Simulation summary

## rhombohedral RaTiF6 (#166)
DFT (r2SCAN) results
calculated minimum vertical gap between the valence and conduction bands: 5.23 eV
calculated fundamental gap including spin–orbit effects: 5.13 eV

## tetragonal GdSbO2Br2 (#99)
hybrid DFT (HSE06) results
calculated minimum vertical gap between the valence and conduction bands: 3.19 eV
calculated fundamental gap including spin–orbit effects: 2.39 eV